crystal	case	theory	remark	result
otherwise H-covered Si(110)	reaction SiH4(g) → SiH3* + H* (dissociative adsorption) at two bonded surface atoms (bare Si and bare Si), 1.25 nm² cell	r²SCAN+rVV10	this method missed its lab check on barriers	activation barrier (from the adsorbed state) 0.33 eV; transition-state energy (relative to the separated reactants) -0.03 eV; reverse barrier 2.33 eV; overall barrier (largest rise from any state to a later one) 0.33 eV
clean silicon (001) surface with a 2×1 reconstruction	reaction SiH3Cl(g) → SiH2Cl* + H* (dissociative adsorption; SiH2Cl goes to the Ge atom and H to the Si atom) at neighbouring atoms of two dimers in one row (bare Si and bare Ge), cell cross-section 2.36 nm² parallel to the surface	rev-vdW-DF2//r²SCAN+rVV10	r2SCAN+rVV10 missed its lab check on barriers; a state with two lone dangling bonds may have a lower, spin-polarized form	activation barrier (from the adsorbed state) 0.50 eV; transition-state energy (relative to the separated reactants) 0.03 eV; reverse barrier 1.42 eV; overall barrier (largest rise from any state to a later one) 0.50 eV
a-HfO2 with an OH site density of 6.7 sites/nm²	reaction Hacac → acac* + H* (by O-H scission; Hacac = acetylacetone (enol)), cell footprint 1.19 nm²	ωB97M-V//r²SCAN+rVV10	r2SCAN+rVV10 missed its lab check on barriers; one patch of a glass that a learned potential made	activation barrier (from the adsorbed state) 0.35 eV; transition-state energy (relative to the separated reactants) -1.17 eV
SiO2(101) surface (α-cristobalite) bearing 4.9 OH/nm² as single silanols	reaction O-H* + SiMe3(NC4H8) → O-SiMe3* + pyrrolidine (first ligand exchange), cell cross-section 1.63 nm² parallel to the surface	ωB97M-V//r²SCAN+rVV10 with a CCSD(T) cluster correction	r2SCAN+rVV10 missed its lab check on barriers; a higher saddle may lie on the way; a lower path may exist	activation barrier (from the adsorbed state) 0.45 eV; transition-state energy (relative to the separated reactants) -0.59 eV
(0001) surface of β-Si3N4 with 6.0 NH2 nm⁻² and 6.0 NH nm⁻²	etch step (*N)2SiF2 + H2(g) → (*N)SiHF2 + *NH (H2 breaking the Si-N back bond; once the site has reacted with 1 HF; the site also has a dative bond to *NH2), simulation cell with a 1.50 nm² cross-section parallel to the surface	RPBE//r²SCAN+rVV10	r2SCAN+rVV10 missed its lab check on barriers	activation barrier (from the adsorbed state) 1.88 eV; transition-state energy (relative to the separated reactants) 1.88 eV
amorphous Al2O3 with 7.2 OH per nm²	reaction O-H* + PH2(tBu) → O-PH2* + isobutane (PH2(tBu) = (tert-butyl)phosphine), 1.11 nm² cell	optB88-vdW//r²SCAN+rVV10	r2SCAN+rVV10 missed its lab check on barriers; one patch of a glass that a learned potential made; other bonds change too; the slab has a lower form	activation barrier (from the adsorbed state) 2.83 eV; transition-state energy (relative to the separated reactants) 1.81 eV
clean TiN(100) surface	reaction Hf(NMe2)4 → C8H23HfN4* + H* (by C-H scission, on the surface's metal atoms; Hf(NMe2)4 = tetrakis(dimethylamido)hafnium), cell footprint 1.16 nm²	optB88-vdW//r²SCAN+rVV10	r2SCAN+rVV10 missed its lab check on barriers; crowded by its periodic images	activation barrier (from the adsorbed state) 1.04 eV; transition-state energy (relative to the separated reactants) -1.77 eV
β-ZrF4(100) surface	ligand transfer F* + AlH(CH3)2 → H* + AlF(CH3)2, which hands H to a top Zr atom (originally bonded to 6 F), simulation cell with a 1.54 nm² cross-section parallel to the surface	r²SCAN+rVV10	this method missed its lab check on barriers; a higher saddle may lie on the way; a lower path may exist	activation barrier (from the adsorbed state) 0.60 eV; transition-state energy (relative to the separated reactants) -1.24 eV; reverse barrier (from the adsorbed products) 0.33 eV; overall barrier (largest rise from any state to a later one, desorption included) 2.35 eV
bare Ru(0001)	reaction Si(nPr)(OMe)3 → C6H15O3Si* + H* (by C-H scission; Si(nPr)(OMe)3 = trimethoxy(propyl)silane), 1.01 nm² cell	RPBE//r²SCAN+rVV10	r2SCAN+rVV10 missed its lab check on barriers	activation barrier (from the adsorbed state) 0.83 eV; transition-state energy (relative to the separated reactants) 1.44 eV
hydrogen-covered silicon (001)-2×1 surface with a single subsurface carbon atom immediately under the reacting site	reaction H* + H* → H2(g) (recombinative desorption) at neighbouring atoms of two dimers in one row (Si-H and Si-H), cell cross-section 2.36 nm² parallel to the surface	HSE06-D3(BJ)//r²SCAN+rVV10	r2SCAN+rVV10 missed its lab check on barriers	activation barrier 2.73 eV; reverse barrier (from the adsorbed products) 0.40 eV
bare NiSi(010), in the setting Pnma, whose b is the shortest axis	reaction aniline → NHPh* + H* (by N-H scission), 1.13 nm² cell	RPBE//r²SCAN+rVV10	r2SCAN+rVV10 missed its lab check on barriers; the slab has a lower form	activation barrier (from the adsorbed state) 0.99 eV; transition-state energy (relative to the separated reactants) 0.66 eV
Re(0001) with 3.8 F/nm² on the terrace	etch step *ReO3 + *F → ReO3F(g) (the Re is an adatom, and takes F from the terrace), simulation cell with a 1.05 nm² cross-section parallel to the surface	r²SCAN+rVV10	not checked against measurements; a higher saddle may lie on the way; the products lie above the transition state; the saddle covers only part of the step	activation barrier 0.56 eV; overall barrier (largest rise from any state to a later one, desorption included) 3.62 eV
clean 2×1-reconstructed Si(001) surface with one Sn atom at the nearest like surface site to which the reaction site is not bonded	reaction PH3(g) → PH2* + H* (dissociative adsorption) at the two atoms of one dimer (bare Si and bare Si), cell cross-section 2.36 nm² parallel to the surface	HSE06-D3(BJ)//r²SCAN+rVV10	r2SCAN+rVV10 missed its lab check on barriers; the adsorbed state is at another site	activation barrier (from the adsorbed state) 0.95 eV